First-principles data

zinc blende SiGe, P–vacancy defect pair (PGe–VSi), an ordered alloy, charge 0, spin 1/2, about Cs symmetry, nucleus: Ge with 3 Si at 2.40 Å, with the most spin
functional: PBEsol on HSE06 geometries
remark: the isotropic part lacks core polarization
isotropic component of the germanium-73 hyperfine tensor: -128 MHz
⁷³Ge anisotropic hf coupling A_aniso (A∥ = A_iso + 2A_aniso): -14.2 MHz

alpha-quartz GeO2, oxygen divacancy (VO–VO), charge +1, spin 1/2, about C1 symmetry, nucleus: Ge with 3 O at 1.76 to 1.77 Å and 1 Ge at 2.56 Å, 2.56 Å from the atom with the most spin
functional: DFT-HSE06
remark: this charge is never the stable one; the isotropic part lacks core polarization
isotropic component of the germanium-73 hyperfine tensor: -257 MHz
⁷³Ge anisotropic hf coupling A_aniso (A∥ = A_iso + 2A_aniso): -8.25 MHz